{"formula": "zinc-blende InSb", "sg": "F-43m", "case": "(110) surface, 14.1 Å film", "xc": "PBE", "electron affinity [eV]": 4.12, "observed": "electron affinity 4.59 eV (single crystal, (110) face, photoelectric threshold minus gap)"}